formula & symmetry & system & theory & remark & result \\
\hline
tetragonal Hf$_3$Sn$_2$ & P4/mbm & - & PBEsol & without LO-TO splitting & highest optical phonon frequency at Γ 221 cm^-1 \\
tetragonal SrMnNiAs$_2$ & I$\bar{4}$m2 & - & r2SCAN & - & magnetization M 0.6 μB per atom \\
cubic K$_2$RbAsF$_6$ & Fm$\bar{3}$m & - & HSE06 & - & cell volume per atom 20 A^3/atom \\
Sn7S5Se2 & R-3m & - & PET-OMat-S (machine-learned potential) & - & bulk modulus B 53 GPa \\
BeCd3SeTe3 & Amm2 & - & TASK & - & average electron effective mass 0.17 m₀ \\
trigonal NbSi$_5$CGe$_5$ & P3m1 & - & r2SCAN & - & density 4.239 g cm⁻³; average nearest-neighbour interatomic distance 2.283 Å; cell parameter a 3.758 Å; c 19.49 Å; average of the 4 shortest interatomic distances from the Nb site 2.544 Å \\
Cs2HfClBr5 & I4mm & on the lattice of Cs2TiClBr5 & r2SCAN & - & average nearest-neighbour interatomic distance 2.834 Å; average of the 6 shortest interatomic distances from the Hf site 2.581 Å \\
trigonal Sr$_2$CdZnO$_2$Se$_2$ & P3m1 & - & r2SCAN & - & Debye temperature derived from elastic moduli 275.1 K \\